Computed values

Crystal; Space group; System; Functional; Remark; Result
MnH2; I4/mmm; -; PBEsol; not the ground state; "lattice parameter a 2.901 Å; lattice constant c 4.042 Å; D_calc 5.560 g/cc; ⟨d_NN⟩ 1.768 Å; minimum distance from H to its nearest neighbors 1.768 Å; maximum first-shell bond length around hydrogen 1.768 Å"
ScPt2Ga7; I4/mmm, no. 139; -; r2SCAN; -; "lattice parameter a 4.207 Å; lattice constant c 19.54 Å; D_calc 8.867 g/cc; ⟨d_NN⟩ 2.604 Å"
Mg2LaInSi; I4mm, no. 107; -; r2SCAN; -; "lattice parameter a 4.447 Å; lattice constant c 12.10 Å; D_calc 4.587 g/cc; ⟨d_NN⟩ 2.822 Å"
C16H10ZnN4O2; P-1, no. 2; at a pressure of 2 GPa; r2SCAN+D3(BJ); -; "lattice parameter a 3.522 Å; lattice parameter b 8.349 Å; lattice constant c 10.28 Å; D_calc 2.019 g/cc; ⟨d_NN⟩ 1.196 Å; minimum distance from C to its nearest neighbors 1.079 Å"
Sr2UCoO6; Fm-3m; -; PBEsol; -; "lattice parameter a 8.130 Å; D_calc 7.023 g/cc; ⟨d_NN⟩ 2.179 Å"
Ag2HfS2Se; C2/m; +2% uniaxial strain along [010]; HSE06; -; "lattice parameter a 19.45 Å; lattice parameter b 3.925 Å; lattice constant c 7.327 Å; D_calc 6.380 g/cc; ⟨d_NN⟩ 2.476 Å; minimum distance from Se to its nearest neighbors 2.564 Å"
HfTiVSe6; Cm, no. 8; -3% uniaxial deformation along [010]; r2SCAN+D3(BJ); -; "lattice parameter a 13.85 Å; lattice parameter b 3.464 Å; lattice constant c 8.717 Å; D_calc 6.263 g/cc; ⟨d_NN⟩ 2.548 Å; minimum distance from Hf to its nearest neighbors 2.600 Å"
V2NiAl2B2; Cmmm, no. 65; (001) in-plane biaxial strain of -1%; r2SCAN; -; "lattice parameter a 2.929 Å; lattice parameter b 16.49 Å; lattice constant c 3.037 Å; D_calc 5.348 g/cc; ⟨d_NN⟩ 2.146 Å; minimum distance from V to its nearest neighbors 2.217 Å"